Calculated properties

With DFT-PBE, we obtain for the (110) face of AgAl2Cu2Ni in P4mm, no. 99 (film thickness 4.3 Å) a surface energy σ of 1.1 J m-2.
Calculations on the (11-20) surface of ZnSiN2 in R3m (9.3 Å film) with DFT (LDA) (remark: doubtful: it includes the strain energy of another functional's geometry) yield a surface energy σ of 1.6 J m-2.
Calculations on the (100) surface of GeSiO4 in Cmmm (12.3 Å film) with CHGNet 0.3.0+D3(BJ) (machine-learned potential) yield a surface energy σ of 1.4 J m-2.
With MACE-MPA-0 (machine-learned potential), we obtain for the (110) face of Al3Rh in P4/mmm, no. 123 (film thickness 8.1 Å) a surface energy σ of 1.3 J m-2.
With optB88-vdW, we obtain for the (11-20) surface of HfZrTiN3 in P3m1 (7.8 Å film) (remark: doubtful: it includes the strain energy of another functional's geometry) a surface energy σ of 3.0 J m-2.
Calculations on the (110) face of NiW in P4/mmm, no. 123 (film thickness 11.3 Å) with DFT (LDA) (remark: doubtful: it includes the strain energy of another functional's geometry) yield a surface energy σ of 3.2 J m-2.
Calculations on the (110) surface of Fe2PtPd in Pmmm (6.6 Å film) with PET-OMat-S (machine-learned potential) yield a surface energy σ of 1.7 J m-2.
With DFT-PBEsol, we obtain for the (11-20) face of AsIn3P2 in P3m1, no. 156 (film thickness 6.3 Å) a surface energy σ of 0.7 J m-2.
With DFT-PBEsol, we obtain for the (010) face of O5Ta2 in Cmmm, no. 65 (film thickness 19.5 Å) a surface energy σ of 0.7 J m-2.
Calculations on the (010) surface of RuIrGe2 in Pmn21 (17.6 Å film) with DFT-PBE (remark: doubtful: it includes the strain energy of another functional's geometry) yield a surface energy σ of 2.1 J m-2.
Calculations on the (110) face of GaNb2Rh in Pmmm, no. 47 (film thickness 6.9 Å) with DFT-PBE (remark: doubtful: it includes the strain energy of another functional's geometry) yield a surface energy σ of 1.7 J m-2.
With MACE-MPA-0 (machine-learned potential), we obtain for the (110) surface of TiNbGa2 in Pmmm (11.4 Å film) a surface energy σ of 1.5 J m-2.